First-principles data

formula	space group	system	functional	remark	result
TiSiO$_{4}$	P$\bar{3}$m1	at the lattice parameters of HfSiO$_{4}$	DFT-PBE	-	hole mass (harmonic mean over directions) 1.683 m_e
NiCoSi	F$\bar{4}$3m	at the lattice parameters of PtNiSi	PW91	-	density of states at the Fermi level 1.992 states/eV per atom; mean Fermi velocity 1.487 10⁵ m/s; spin polarisation near the Fermi level -73.06 %; largest spin moment on one atom 1.405 μB
Co$_{3}$Zr$_{3}$Ge$_{2}$Si	P$\bar{6}$	-	DFT-PBEsol	-	density of states at the Fermi level 0.754 states/eV per atom; spin polarisation near the Fermi level -2.90 %; largest spin moment on one atom 0.162 μB
ZnPbS$_{2}$	Cm	-1.5% isotropic strain within the (010) plane	DFT-PBEsol	-	hole mass (harmonic mean over directions) 0.384 m_e; energy relative to the unstrained cell 2.643 meV/atom; mean in-plane stress, positive in tension -0.836 GPa
PbP	-	free-standing 2D crystal	DFT-PBEsol	-	electron affinity 4.69 eV
Sn$_{3}$Ge$_{3}$N$_{8}$	C2	-	DFT-r2SCAN	-	calculated smallest direct gap 1.081 eV
rock-salt InSb	Fm$\bar{3}$m	-	DFT-PBE	doubtful: the k-mesh, or the interpolation on it, may be too coarse	density of states within about 0.2 eV of the Fermi level 0.624 states/eV per atom; mean Fermi velocity 9.994 10⁵ m/s
Co$_{3}$Ir$_{3}$MoTa	Amm2	-	DFT-PBEsol	-	density of states within about 0.2 eV of the Fermi level 0.722 states/eV per atom
Li2MgV3O8	P31c	-	DFT-r2SCAN	-	net magnetic moment 0.21 μB/atom
CaBaAsI	Pmm2	-	DFT-PBEsol	without LO-TO splitting	highest zone-center phonon frequency 233 cm-1
Li2TaAsO6	R-3	-	DFT-PBE	without LO-TO splitting	highest zone-center phonon frequency 834 cm-1
Mo$_{2}$S$_{3}$Se	P3m1	-0.5% [1$\bar{1}$00] uniaxial strain	MACE-MPA-0+D3(BJ) (machine-learned potential)	-	energy relative to the unstrained cell 0.371 meV/atom; uniaxial stress, positive in tension -1.294 GPa
InLiO	P4222	-	DFT-PBE	-	calculated band gap 0.00 eV
Sn$_{4}$SSe$_{3}$	Pm	at 2 gigapascals	rev-vdW-DF2	-	volume 25.2 Å³/atom
ZnCdMgO$_{3}$	P3m1	-	DFT-PBEsol	-	bulk modulus 118 GPa
Bi2PbZrO6	Pmm2	-	MACE-MPA-0 (machine-learned potential)	-	volume 18.4 Å³/atom